Calculated properties

Within PET-MAD-S 1.6 (machine-learned potential), Y2HfGeO7 (No. 8) (P = 2.5 GPa) is found to have an average volume per atom of 12 Å^3/atom.

Within PBE+U, Cs3FeF6 (cesium iron fluoride) (No. 225) is found to have an E_form of -2.9 eV/atom.